At the DFT-r2SCAN level, CaY5In4 (P4/mmm) shows a free-carrier plasma frequency of 1.98 eV, a √⟨v_F²⟩ of 3.03 ×10⁵ m/s, a ρ_0 × λ of 44.6 ×10⁻¹⁶ Ω m², a smallest intraband plasma frequency of 1.39 eV, a highest plasma frequency ω_p in any direction of 2.22 eV and a ρ × λ (best axis) of 38.4 ×10⁻¹⁶ Ω m².
At the r2SCAN+rVV10 level, Rb₂Hg₂Bi (Immm, orthorhombic) shows a free-carrier plasma frequency of 3.75 eV, a √⟨v_F²⟩ of 7.98 ×10⁵ m/s, a ρ_0 × λ of 31.6 ×10⁻¹⁶ Ω m², a smallest intraband plasma frequency of 0.42 eV, a highest plasma frequency ω_p in any direction of 4.73 eV and a ρ × λ (best axis) of 21.1 ×10⁻¹⁶ Ω m².
According to DFT-r2SCAN, V₇W₂Mo₂ (C2/m, monoclinic) has a free-carrier plasma frequency of 5.06 eV, a √⟨v_F²⟩ of 3.83 ×10⁵ m/s, a ρ_0 × λ of 8.26 ×10⁻¹⁶ Ω m², a smallest intraband plasma frequency of 4.91 eV, a highest plasma frequency ω_p in any direction of 5.18 eV and a ρ × λ (best axis) of 7.94 ×10⁻¹⁶ Ω m².
According to DFT-r2SCAN, Mg₄IrAg₃ (P4/mmm, tetragonal) has a free-carrier plasma frequency of 5.98 eV, a √⟨v_F²⟩ of 9.31 ×10⁵ m/s, a ρ_0 × λ of 13.6 ×10⁻¹⁶ Ω m², a smallest intraband plasma frequency of 5.32 eV, a highest plasma frequency ω_p in any direction of 6.29 eV and a ρ × λ (best axis) of 12.3 ×10⁻¹⁶ Ω m².